1. SrAl2Si2 (space group P-3m1), Ba substituting for Sr, 1 in 6: PBE substitution energy 0.2 eV